formula, functional, remark, energy barrier E_b for crossing the membrane from the physisorption well [eV]
one Ar atom on free-standing graphene with a trivacancy, HSE06-D3(BJ) on r2SCAN+rVV10 geometries, "r2SCAN+rVV10 missed its lab check on the few such cases measured; assumes that the spin changes freely; partly strain, at r2SCAN+rVV10's lattice constant", 4.75